First-principles data

rhombohedral TiP3TeO12 in R3c was studied in DFT-r2SCAN, where its electrons per atom (filled shells, Te 5p) equals 1.5, its band centre from the Fermi level (filled shells, Te 5p) equals -8.99 eV, its electrons per atom (filled shells, O 2p) equals 4.9 and its band centre from the Fermi level (filled shells, O 2p) equals -4.73 eV.

FePt9In2 in P4/mmm was studied in DFT-r2SCAN, where its resistivity times mean free path along worst axis equals 15.8 ×10⁻¹⁶ Ω m² and its spin polarisation of current equals 26 %.

Within r2SCAN+rVV10, trigonal NaYSnCl6 in P-31c is found to have a hole mass (in the ab plane) of 0.77 m_e and a hole mass (along c) of 0.76 m_e.

rhombohedral yttrium sesquitelluride in R-3 was studied in r2SCAN+rVV10, where its electron density of states mass equals 4.4 m_e, its effective density of conduction states at 300 K equals 2.3e+20 per cm³, its distance to the next conduction band equals 0.29 eV, its hole mass equals 0.44 m_e, its hole density of states mass equals 0.78 m_e and its effective density of valence states at 300 K equals 1.7e+19 per cm³.

monoclinic Ba2Pd2Al in C2/c was studied in DFT-r2SCAN, where its permittivity at 633 nm (ε1) equals -4.8 and its permittivity at 633 nm (ε2) equals 14.

InCl2F in Immm was studied in r2SCAN+rVV10, where its volume equals 22.1 Å³/atom.

Within r2SCAN+U+rVV10 shifted to the HSE06 gap, monoclinic KFe2Br8 in C2/m is found to have a refractive index at long wavelengths of 2.08, an electronic permittivity of 4.31, a refractive index at 589 nm of 2.12, a birefringence at long wavelengths of 0.573, a birefringence at 589 nm of 0.725 and an onset of direct absorption at 1 per μm of 1.50 eV.

VH2P3O10 in P21/c was studied in r2SCAN+U, where its mean Bader charge (V) equals 2.08 e, its mean Bader charge (H) equals 0.67 e, its mean Bader charge (P) equals 3.89 e and its mean Bader charge (O) equals -1.51 e.

monoclinic YAs3S6 in P21/m was studied in r2SCAN+rVV10 shifted to the HSE06 gap, where its refractive index at long wavelengths equals 3.08, its electronic permittivity equals 9.46, its refractive index at 589 nm equals 3.67, its birefringence at long wavelengths equals 0.476, its birefringence at 589 nm equals 1.009 and its onset of direct absorption at 1 per μm equals 1.83 eV.

orthorhombic NbCoB in Pnma was studied in DFT-r2SCAN, where its site moments (Co) equals 0.33 μB.

hexagonal Ni2InSi in P63/mmc was studied in DFT-r2SCAN, where its interband ε2 (0.5 eV) equals 20, its interband ε2 (0.75 eV) equals 16, its interband ε2 (1 eV) equals 17, its interband ε2 (1.25 eV) equals 22, its interband ε2 (1.5 eV) equals 21 and its interband ε2 (2 eV) equals 20.

tetragonal lithium hexafluorostannate in P42/mnm was studied in DFT-r2SCAN, where its electrons per atom (filled shells, Sn 5s) equals 0.5, its band centre from the valence band top (filled shells, Sn 5s) equals -5.26 eV, its electrons per atom (filled shells, Sn 5p) equals 0.7, its band centre from the valence band top (filled shells, Sn 5p) equals -2.97 eV, its electrons per atom (filled shells, F 2p) equals 5.7 and its band centre from the valence band top (filled shells, F 2p) equals -1.39 eV.

Within DFT-r2SCAN, Ti6C3P in P21/m is found to have a states at the Fermi level of 0.41 per eV per atom.

C4H13N3NiO6V2 in P-1 was studied in r2SCAN+rVV10, where its elastic constant (C45) equals -2.1 GPa, its elastic constant (C46) equals 1.0 GPa and its elastic constant (C56) equals -2.4 GPa.

triclinic C10H11Br2CuNO5S in P-1 was studied in DFT-HSE06, where its sizes of the largest moments within atomic spheres (Cu) equals 0.74 μB.

Within DFT-r2SCAN, orthorhombic MgIrIn4 in Pmma is found to have a volume of 22.3 Å³/atom.